Simulation summary

1. (100) tetragonal CoAu₂Zn₅ surface (space group No. 139), 5.9 Å thick film: r²SCAN mean distance to the nearest neighbour 2.533 Å, distance between the film's outermost nuclei 4.514 Å, shortest distance between two atoms 2.382 Å
2. AlB2N2P (space group I-4m2), (100) surface, 8.9 Å film: r²SCAN mean distance to the nearest neighbour 1.695 Å, distance between the film's outermost nuclei 7.788 Å, shortest distance between two atoms 1.484 Å
3. (100) tetragonal Ti₂PtNi₂ surface (space group No. 127), 13.4 Å thick film: r²SCAN mean distance to the nearest neighbour 2.449 Å, distance between the film's outermost nuclei 12.01 Å, shortest distance between two atoms 2.359 Å
4. Zr3Mn2Zn (space group P4/mmm), (110) surface, 4.5 Å film: PBEsol mean distance to the nearest neighbour 2.547 Å, distance between the film's outermost nuclei 2.435 Å, shortest distance between two atoms 2.481 Å